Calculated properties

Crystal & Space group & Theory & Remark & Result \\
\hline
CaHAsO$_4$ & P2/c, #13 & r²SCAN & - & density of states effective mass for electrons 0.48 m_0; effective DOS N$_c$ (T = 300 K) 8.4e+18 cm^-3; energy of the next conduction band above the lowest one 2.39 eV; valence-band hole effective mass 3.1 m_0; hole density-of-states effective mass 6.9 m_0; valence-band effective DOS at 300 K 4.5e+20 cm^-3 \\
La2Ni9Si & Cmmm & r²SCAN & - & La local moment -0.03 Bohr magnetons \\
FeTi$_3$V$_2$(PO$_4$)$_6$ & R3, #146 & r²SCAN+U shifted to the HSE06 gap & - & calculated onset–gap separation (E$_{onset}$ − E$_{gap}$) 0.11 eV; direct-transition absorption onset at α = 10 × 10⁴ cm⁻¹ 1.49 eV; linear absorption coefficient (direct transitions, 589 nm) 3.5 per μm; photovoltaic efficiency limit of a 0.5 μm film from direct optical transitions 22.0 % \\
LiYMo$_2$O$_8$ & P$\bar{1}$, #2 & r²SCAN & - & ⟨q$_{Bader}$⟩(Li) 0.92 e; ⟨q$_{Bader}$⟩(Y) 2.32 e; ⟨q$_{Bader}$⟩(Mo) 2.76 e; ⟨q$_{Bader}$⟩(O) -1.10 e \\
batisite (Na$_2$BaTi$_2$Si$_4$O$_{14}$) & Ima2, #46 & r²SCAN & - & rate of change of the band gap with pressure 13.3 meV/GPa; calculated band gap volume deformation potential -1.18 eV; calculated direct-gap volume deformation potential a$_V$ -1.41 eV; bulk modulus (K) 88.6 GPa \\
Hf$_4$Ge$_2$CN & P$\bar{3}$m1, #164 & r²SCAN & - & Fermi-level density of states g(E$_F$) in the presence of SOC 0.36 per eV per atom \\
V$_4$Mn$_3$Ni & Pmmm, #47 & r²SCAN & - & ⟨q$_{Bader}$⟩(V) 0.70 e; ⟨q$_{Bader}$⟩(Mn) -0.57 e; ⟨q$_{Bader}$⟩(Ni) -1.07 e \\
Hf$_2$CuZn & Amm2, #38 & r²SCAN & - & σ$_{abs}$/V for a small spherical nanoparticle in water at λ = 400–700 nm 23 μm²/μm³; σ$_{abs}$/V for a small spherical nanoparticle in water at λ = 700–1350 nm 6.4 μm²/μm³ \\
BaSrNBr & R3m, #160 & HSE06 & - & calculated smallest direct band-gap energy E$_g$,dir 2.76 eV; calculated energy gap including spin-orbit interaction 2.69 eV \\
Mg$_2$PdSn$_2$ & C2/m, #12 & r²SCAN & - & Re(ε) at 633 nm 2.6; imaginary part of the dielectric function at 633 nm 27 \\
shandite-type Pd$_3$Pb$_2$S$_2$ & - & r²SCAN & - & sulfur electric field gradient (V$_{zz}$) 0.40 ×10²¹ V/m²; sulfur electric field gradient (EFG) asymmetry parameter 0.00; magnitude of the S quadrupole coupling constant 0.665 MHz; highest S NQR frequency 0.333 MHz \\
Sr2ZrF8 & C2/m & r²SCAN+SOC & - & magnitude of the valence-band spin splitting 0.00 meV; valence-band linear Rashba/Dresselhaus spin-splitting coefficient 0.00 eV Å; conduction-band spin splitting 0.00 meV; conduction-band spin-splitting coefficient α 0.00 eV Å \\
ScNiRuAl & Pmmm, #47 & r²SCAN & metallic, and in good metals electrons carry most of the heat & K/G 1.91; longitudinal elastic wave velocity (v$_l$) 6.40 km s⁻¹; sound velocity v$_T$ (shear mode) 3.56 km s⁻¹; mean sound speed 3.96 km s⁻¹; Debye temperature θ$_D$ 488 K; minimum phonon thermal conductivity 1.3 W/m·K \\
C$_{13}$H$_{15}$Cl$_2$NO & P2$_1$, #4 & r²SCAN+rVV10 & - & magnitude of the N quadrupole coupling constant 3.40 MHz; highest N NQR frequency 2.79 MHz \\
Mn$_4$Zn$_5$Ga$_2$ & P2/m, #10 & r²SCAN & - & number of 4p electrons per gallium atom in filled states 2.9; occupied Ga 4p band centre relative to E$_F$ -4.13 eV \\
Rb$_2$K$_3$O$_3$ & Cm, #8 & r²SCAN+rVV10 & - & nearest-neighbour bond length d(K–O) 2.55 Å; nearest-neighbour bond length d(Rb–O) 2.59 Å \\
AgSn2Se4 & I-4 & r²SCAN+rVV10 & - & density of states at the Fermi level 0.34 per eV per atom \\
Cs$_2$MgBr$_4$ & I4/mmm, #139 & r²SCAN+rVV10 & - & magnitude of the Mg quadrupole coupling constant 2.93 MHz; highest Mg NQR frequency 0.880 MHz \\
Li4DyEr3S8 & R-3m & r²SCAN & - & m$_n$* parallel to the (001) plane 0.46 m_0; m$_e$* along c 0.59 m_0 \\
Ca3LaMg8 & R3m & r²SCAN & - & density of states at the Fermi level 0.66 per eV per atom \\
C$_4$H$_{16}$CoN$_{11}$O$_3$ & C2/c, #15 & r²SCAN+rVV10 & - & cobalt electric field gradient (V$_{zz}$) 1.68 ×10²¹ V/m²; cobalt electric field gradient (EFG) asymmetry parameter 0.58; magnitude of the Co quadrupole coupling constant 17.0 MHz; highest Co NQR frequency 3.52 MHz \\
CeRuGeH$_2$ & Cmcm, #63 & HSE06 & - & maximum absolute local magnetic moment on Ce (atomic-sphere integration) 0.91 Bohr magnetons \\
VGa2Al & I-4m2 & r²SCAN & - & formation energy -0.27 eV per atom \\
RaMgCr2O8 & P-3m1 & HSE06 & - & calculated electronic band gap 4.00 eV \\